{"formula": "first transition state of Ga-O bond breaking in the aqueous etching of Ga2O3 by H3PO4 (modeled with the Ga(OH)F(H2O)-OGa(OH)2(H2O) cluster)", "case": "3 further explicit waters, etchant at 1 mol/L, a path on which the metal first binds the new group; at this point: Ga-O forms", "xc": "ωB97M-V/SMD//B3LYP-D4", "bond order (Wiberg) of the Ga–O linkage to the departing fragment": 0.50, "net atomic charge of the gallium centre from intrinsic atomic orbitals [e]": 1.39, "IAO charge on the leaving O [e]": -0.82, "Wiberg index for the partially formed Ga-O bond": 0.12}
{"formula": "the first transition state in the aqueous cleavage of the Ga-O bond of Ga(OH)2(H2O)-OSn(OH)3 (a cluster model of an oxide of In, Ga, Zn or Sn, such as IGZO or ITO) by H2O2 (keeping its O-O bond)", "case": "3 further explicit waters, etchant at 1 mol/L, a path on which the metal first binds the new group; at this point: Ga-O forms and H transfer", "xc": "ωB97M-V/SMD//B3LYP-D4", "bond order (Wiberg) of the Ga–O linkage to the departing fragment": 0.47, "Wiberg index for the partially formed Ga-O bond": 0.35}
{"formula": "first transition state in the aqueous cleavage of the Ga-O bond of Ga(OH)2(H2O)-OSn(OH)3 (a cluster model of an oxide of In, Ga, Zn or Sn, such as IGZO or ITO) by oxalic acid", "case": "3 further explicit waters, etchant at 1 mol/L, a path on which the metal first binds the new group; at this point: Ga-O forms", "xc": "ωB97M-V/SMD//B3LYP-D4", "Wiberg index for the partially formed Ga-O bond": 0.15}
{"formula": "TS2 structure on the Ga–O cleavage pathway of Ga(OH)2(H2O)-OGa(OH)2(H2O) (a molecular model of Ga2O3) reacting with NH3 in water", "case": "3 further explicit waters, etchant at 1 mol/L, a path on which the metal first binds the new group; at this point: Ga-O breaks", "xc": "ωB97M-V/SMD//B3LYP-D4", "bond order (Wiberg) of the Ga–O linkage to the departing fragment": 0.12}